r2SCAN+U run on CaMnO(BO3) in Pnma finished: Curie transition temperature = 17 K, mean-field estimate of the ordering temperature = 77 K, Curie–Weiss temperature = 77 K, total magnon bandwidth W_mag = 22 meV, quadratic spin-wave dispersion coefficient = 4.5 meV Å², exchange constant A = 0.10 pJ/m
DFT-r2SCAN run on ZnMgCsF6 in Imma, No. 74 finished: Curie transition temperature = 138 K, mean-field estimate of the ordering temperature = 207 K, Curie–Weiss temperature = 207 K, total magnon bandwidth W_mag = 210 meV